| compound | system | functional | remark | ⁶⁷Zn isotropic hyperfine parameter A_iso [MHz] | ⁶⁷Zn hyperfine principal value (smallest in magnitude) [MHz] | intermediate-magnitude ⁶⁷Zn A-tensor principal component [MHz] | largest-magnitude principal value of the ⁶⁷Zn hyperfine tensor [MHz] |
|---|---|---|---|---|---|---|---|
| InGaZnO4 (amorphous, low density, 4.75 g/cm³) | Zn atom (neighbours O at 1.85, 1.85 and 2.09 Å; H at 1.68 Å; nearest metal Ga at 3.10 Å; 1.68 Å from the defect) at interstitial H (charge 0; as H on metal; nearest metals Zn at 1.7 Å, Ga at 2.0 Å, Zn at 3.3 Å, Zn at 3.7 Å and In at 3.7 Å) | HSE06 on r2SCAN geometries | a learned potential made the glass; the structure isn't a minimum in HSE06; the isotropic part lacks core polarization; this form is never the stable one in HSE06 | -91.0 | -78.0 | -81.0 | -114 |